PBE+D3 predicts that Al2AsSb (space group P3m1) has a formation energy of -0.28 eV/atom.

WC predicts that L12 Fe3Ga (space group Pm-3m) (-2.4% uniaxial strain along [001]) has a density of states within about 0.2 eV of the Fermi level of 0.429 states/eV per atom, a spin polarisation near the Fermi level of -37.40 %, a largest spin moment on one atom of 2.427 μB, an energy relative to the unstrained cell of 0.758 meV/atom and a uniaxial stress, positive in tension of -1.069 GPa. Experimentally, unstrained Fe3Ga (Fm-3m) has an ordered moment of 1.5 μB (for Fe, 298 K, site A).

PBEsol predicts that trigonal LiCuO2 (space group P3m1) (+3.6% shear strain between [11-20] and [0001]) (remark: doubtful: the cell may not be fully relaxed) has an energy relative to the unstrained cell of 0.017 meV/atom and a shear stress of -0.036 GPa.

MACE-MPA-0 (machine-learned potential) gives orthorhombic InGaAlP3 (space group Imm2) (-2% biaxial strain in the (001) plane) a volume of 22.3 Å³/atom.